Mo [Im-3m], S on Mo's site at the 1/2⟨111⟩ 71° mixed dislocation, Burgers vector 1/2⟨111⟩, line along ⟨111⟩, glide plane (110), one defect per 8.1 Å of line by PBEsol (remark: the same calculation in r2SCAN missed its lab check in other metals) → dislocation binding energy Eb (Eb > 0 means attraction) 1.82 eV
SiC [P63mc], Si vacancy at the Si core of the basal 30° Shockley partial, 4H polytype, Burgers vector 1/3⟨1-100⟩, line along ⟨11-20⟩, glide plane (0001), core structure: glide set, with its core atoms paired along the line, one defect per 12.3 Å of line by dielectric-dependent r2SCAN hybrid on r2SCAN geometries (remark: the same calculation in r2SCAN missed its lab check in Si; a neighbour fills the vacancy at the core or in the bulk) → segregation energy to the dislocation for charge state +1, sign chosen so that positive means attraction 2.32 eV
gallium monoarsenide [F-43m], Ga-site Zn in the core of the 90° Ga-core Shockley partial, Burgers vector 1/6⟨112⟩, line along ⟨110⟩, glide plane (111), core structure: glide set, with the double-period reconstruction, one defect per 16.0 Å of line by r2SCAN (remark: this method missed its lab check in Si; includes the potential of a charged line, which depends on the cell) → Eb to the dislocation (Eb > 0 attractive), EF − E_VBM = 0.21 eV 0.68 eV, Eb to the dislocation (Eb > 0 attractive), EF − E_VBM = 0.82 eV -0.05 eV
elemental silicon [Fd-3m], Al dopant on the Si lattice site at the Shockley partial with 90° between its line and Burgers vector, Burgers vector 1/6⟨112⟩, line along ⟨110⟩, glide plane (111), core structure: glide set, with the double-period reconstruction, one defect per 15.4 Å of line by HSE06 on r2SCAN geometries (remark: the same calculation in r2SCAN missed its lab check) → segregation energy to the dislocation for charge state -1, sign chosen so that positive means attraction 0.51 eV
wolfram [Im-3m], substitutional S (W site) at the 1/2⟨111⟩ dislocation of edge character, b = 1/2⟨111⟩, line direction ⟨112⟩, slip plane (110), defect spacing of 7.7 Å along the line by RPBE on PBEsol geometries (remark: the same calculation in r2SCAN missed its lab check) → dislocation binding energy Eb (Eb > 0 means attraction) 2.13 eV
gallium mononitride [P63mc], phosphorus on the nitrogen sublattice at a threading mixed dislocation with b = 1/3⟨11-23⟩, slip vector 1/3⟨11-23⟩, slip plane (1-100), line sense [0001], minimum-energy core found, single defect in a cell 10.4 Å long along the line by r2SCAN (remark: this method missed its lab check in Si; the core shifts or is rebuilt, so it depends on the defects' spacing; may not be converged with the cell's size) → segregation energy to the dislocation for charge state 0, sign chosen so that positive means attraction 3.04 eV, segregation energy to the dislocation for charge state +1, sign chosen so that positive means attraction 3.93 eV
elemental rhodium [Fm-3m], Ge_Rh at the 60° 1/2⟨110⟩ dislocation, b = 1/2⟨110⟩, line direction ⟨110⟩, slip plane (111), defect spacing of 8.0 Å along the line by PBEsol (remark: the same calculation in r2SCAN missed its lab check in other metals) → dislocation binding energy Eb (Eb > 0 means attraction) 0.42 eV
iridium [Fm-3m], Ar_Ir at the 60° 1/2⟨110⟩ dislocation, b = 1/2⟨110⟩, line direction ⟨110⟩, slip plane (111), defect spacing of 8.1 Å along the line by RPBE on PBEsol geometries (remark: the same calculation in r2SCAN missed its lab check in other metals) → dislocation binding energy Eb (Eb > 0 means attraction) 2.20 eV